Computed values

Compound & Symmetry & Theory & Remark & Result \\
\hline
CdMn3Br8 & R-3m & r²SCAN+U+rVV10 & - & highest phonon frequency 226 cm-1; highest longitudinal phonon frequency at gamma 222 cm-1; mean phonon frequency 116 cm-1; Debye temperature of the mean phonon frequency 223 K; widest phonon gap 7 cm-1; zero point energy 21.6 meV/atom \\
HfLiRbS$_{3}$ & #63 & DFT-r2SCAN & - & highest phonon frequency 525 cm-1; highest longitudinal phonon frequency at gamma 525 cm-1; mean phonon frequency 219 cm-1; Debye temperature of the mean phonon frequency 420 K; widest phonon gap 67 cm-1; zero point energy 40.7 meV/atom \\
Sr2SmNbO6 & P21/c & DFT-r2SCAN & - & highest phonon frequency 769 cm-1; mean phonon frequency 290 cm-1; Debye temperature of the mean phonon frequency 557 K; widest phonon gap 131 cm-1; zero point energy 54.0 meV/atom; isochoric specific heat at 298 K 0.401 J/(g K) \\
CaFeLaNiO$_{6}$ & #7 & r²SCAN+U & may be too low, without LO-TO splitting & highest phonon frequency 588 cm-1 \\